Task: estimate the GFN1-xTB (tight binding) result for Ti2Pt3S3Se7 (space group P3m1).
Answer: density of states N(E) averaged over approximately E$_F$ ± 0.4 eV 0.879 states/eV per atom